Au3In2Sn2 in C2/m by r2SCAN meta-GGA -> interband ε2 (0.5 eV) 84, interband ε2 (0.75 eV) 67, interband ε2 (1 eV) 50, interband ε2 (1.25 eV) 32, interband ε2 (1.5 eV) 26, interband ε2 (2 eV) 25
NiPd₂Sn₄ in No. 166 by r2SCAN meta-GGA -> interband ε2 (0.5 eV) 28, interband ε2 (0.75 eV) 45, interband ε2 (1 eV) 30, interband ε2 (1.25 eV) 21, interband ε2 (1.5 eV) 22, interband ε2 (2 eV) 23
Sc₈SbAs₃Te₄ in No. 166 by r2SCAN meta-GGA -> interband ε2 (3 eV) 9.2, interband ε2 (5 eV) 8.8
Ti6PdPt in Pm-3 by r2SCAN meta-GGA -> interband ε2 (3 eV) 11, interband ε2 (5 eV) 9.7
La₆IrAg₅ in No. 65 by r2SCAN meta-GGA -> interband ε2 (0.5 eV) 73, interband ε2 (0.75 eV) 40, interband ε2 (1 eV) 22, interband ε2 (1.25 eV) 17, interband ε2 (1.5 eV) 13, interband ε2 (2 eV) 15
CaMg₂Cu₃ in No. 194 by r2SCAN meta-GGA -> interband ε2 (0.5 eV) 135, interband ε2 (0.75 eV) 71, interband ε2 (1 eV) 37, interband ε2 (1.25 eV) 16, interband ε2 (1.5 eV) 13, interband ε2 (2 eV) 7.5
HfVInC in No. 186 by r2SCAN meta-GGA -> interband ε2 (0.5 eV) 30, interband ε2 (0.75 eV) 30, interband ε2 (1 eV) 27, interband ε2 (1.25 eV) 25, interband ε2 (1.5 eV) 28, interband ε2 (2 eV) 23
Nb₂RuPd in No. 123 by r2SCAN meta-GGA -> interband ε2 (3 eV) 18, interband ε2 (5 eV) 13
Sc₃AuSi₃ in No. 12 by r2SCAN meta-GGA -> interband ε2 (3 eV) 14, interband ε2 (5 eV) 10
Ti₃In in No. 221 by r2SCAN meta-GGA -> interband ε2 (0.5 eV) 14, interband ε2 (0.75 eV) 29, interband ε2 (1 eV) 32, interband ε2 (1.25 eV) 30, interband ε2 (1.5 eV) 32, interband ε2 (2 eV) 24
Y5Sb4As in I4/mmm by r2SCAN+rVV10 -> interband ε2 (0.5 eV) 3.9, interband ε2 (0.75 eV) 1.5, interband ε2 (1 eV) 7.3, interband ε2 (1.25 eV) 14, interband ε2 (1.5 eV) 13, interband ε2 (2 eV) 11
Sr₂AgAu₄Ga₃ in No. 115 by r2SCAN meta-GGA -> interband ε2 (0.5 eV) 70, interband ε2 (0.75 eV) 41, interband ε2 (1 eV) 27, interband ε2 (1.25 eV) 24, interband ε2 (1.5 eV) 22, interband ε2 (2 eV) 13
Ti3AgC in Cmcm by r2SCAN meta-GGA -> interband ε2 (0.5 eV) 47, interband ε2 (0.75 eV) 47, interband ε2 (1 eV) 32, interband ε2 (1.25 eV) 31, interband ε2 (1.5 eV) 24, interband ε2 (2 eV) 15
Sc₂Mo₂C₃ in No. 12 by r2SCAN meta-GGA -> interband ε2 (3 eV) 14, interband ε2 (5 eV) 9.9
Ca₂PdAu₃Al₄ in No. 115 by r2SCAN meta-GGA -> interband ε2 (0.5 eV) 73, interband ε2 (0.75 eV) 82, interband ε2 (1 eV) 47, interband ε2 (1.25 eV) 25, interband ε2 (1.5 eV) 19, interband ε2 (2 eV) 10
Er2NiSn6 in Cmmm by r2SCAN meta-GGA -> interband ε2 (3 eV) 18, interband ε2 (5 eV) 7.8
MgNi3B in Pm-3m by r2SCAN meta-GGA -> interband ε2 (3 eV) 11, interband ε2 (5 eV) 4.4
Rh₂AuGe₄ in No. 166 by r2SCAN meta-GGA -> interband ε2 (3 eV) 14, interband ε2 (5 eV) 8.3
La3Ge3Br2 in C2/m by r2SCAN+rVV10 -> interband ε2 (3 eV) 11, interband ε2 (5 eV) 6.8
Mg₃Ir₄Sn in No. 47 by r2SCAN meta-GGA -> interband ε2 (0.5 eV) 45, interband ε2 (0.75 eV) 16, interband ε2 (1 eV) 9.8, interband ε2 (1.25 eV) 9.5, interband ε2 (1.5 eV) 12, interband ε2 (2 eV) 16
Co₂AlGe₂ in No. 164 by r2SCAN meta-GGA -> interband ε2 (3 eV) 10, interband ε2 (5 eV) 19
Sr₂Au in No. 58 by r2SCAN meta-GGA -> interband ε2 (3 eV) 1.6, interband ε2 (5 eV) 2.5
La₆Se₅S in No. 12 by r2SCAN+rVV10 -> interband ε2 (3 eV) 1.9, interband ε2 (5 eV) 7.0
Y₂ScCu₃ in No. 123 by r2SCAN meta-GGA -> interband ε2 (0.5 eV) 62, interband ε2 (0.75 eV) 54, interband ε2 (1 eV) 27, interband ε2 (1.25 eV) 12, interband ε2 (1.5 eV) 7.2, interband ε2 (2 eV) 6.3